DFT results

[r2SCAN meta-GGA] an O vacancy holding one H in amorphous In-Al-Zn oxide (In:Al:Zn = 3:1:2), 12 sampled sites that can trap electrons, Fermi level at the conduction band minimum (remark: a learned potential made the glass; not checked against measurements): fraction of sites with thermodynamically stable charge state +1 = 100 %